{"formula": "Sr2SbBr", "sg": "I4_1/amd", "xc": "PBEsol", "remark": "doubtful", "conduction-band effective mass [m_e]": 0.36}
{"formula": "SrEuCu2As2", "sg": "P-3m1", "xc": "optB86b-vdW+U", "mean density of states in a window of roughly ±0.2 eV centred on E_F [states/eV per atom]": 0.115, "spin polarization near E_F [%]": 59.71, "maximum local spin moment [μ_B]": 6.728}